Simulation summary

r²SCAN predicts that interstitial O in CoSi2 [Fm-3m] (another low site, O next to 2 Si, host Co displaced off the lattice sites, 1.08 Å from the nearest ideal Co site) has a smallest ħω of the three localized O modes in a rigid host lattice of 25 meV, a ħω_2 of O in the frozen host (ω1 ≤ ω2 ≤ ω3) of 58 meV and a highest vibrational mode energy ħω of O (host atoms fixed) of 81 meV.